Calculated properties

[r2SCAN+rVV10 with HSE06 band edges] Pnnm CrB4(101) on Fm-3m BaSe(100) (remark: this method failed a lab check: a barrier's change between two metals on one substrate): Ec − EF at the interface = 1.01 eV, EF − Ev at the interface = 1.66 eV
[r2SCAN+rVV10 with HSE06 band edges] Ta2AlC(0001)/SrSnO3(001) contact (remark: this method failed a lab check: a barrier's change between two metals on one substrate): Ec − EF at the interface = 0.05 eV, EF − Ev at the interface = 3.52 eV
[r2SCAN+rVV10 with HSE06 band edges] WSSe monolayer (Se side down)/ZrSiSe interface (remark: this method failed a lab check: a barrier's change between two contacts, against spectra): Ec − EF at the interface = 1.624 eV, EF − Ev at the interface = 0.306 eV
[r2SCAN+rVV10 with HSE06 band edges] ZrW2(100)/NaMgAs(001) contact (remark: this method failed a lab check: a barrier's change between two metals on one substrate): Ec − EF at the interface = 0.13 eV, EF − Ev at the interface = 1.63 eV
[r2SCAN+rVV10 with HSE06 band edges] Im-3m W(111) on P-3m1 ZrSe2(0001) (remark: this method failed a lab check: a barrier's change between two metals on one substrate): Ec − EF at the interface = 0.15 eV, EF − Ev at the interface = 0.69 eV
[r2SCAN+rVV10 with HSE06 band edges] Rh(111)/SiO2(100) (I-42d) contact (remark: this method failed a lab check: a barrier's change between two metals on one substrate): Ec − EF at the interface = 3.79 eV, EF − Ev at the interface = 4.03 eV
[r2SCAN with HSE06 band edges] interface between PdIn and Ge(111) (remark: this method failed its lab check): Ec − EF at the interface = 0.69 eV, EF − Ev at the interface = -0.04 eV
[r2SCAN with HSE06 band edges] interface between ZrGe and CdS(0001) (remark: this method failed its lab check): Ec − EF at the interface = -0.27 eV, EF − Ev at the interface = 2.43 eV